Simulation summary

Within GGA-PBEsol, a (110)-oriented surface of Mn₅Fe₂Ni₃ in P4/mmm, #123 (8.1 Å film) (remark: doubtful) is found to have a mean distance to the nearest neighbour of 2.379 Å, a distance between the film's outermost nuclei of 6.358 Å and a shortest distance between two atoms of 2.276 Å.
A (101̄0)-oriented surface of Sc₂GeSe in R3̄m, #166 (4.4 Å film) was studied in BEEF-vdW, where its density of states within about 0.2 eV of the Fermi level equals 0.662 states/eV per atom.
TiMo₃ in Immm, #71 was studied in r²SCAN, where its calculated band gap equals 0.00 eV.
Within MACE-MPA-0 (machine-learned potential), Hg3Zn2Te5 in I-4m2 is found to have a lowest optical phonon at the zone centre (negative if imaginary) of 24.41 cm⁻¹.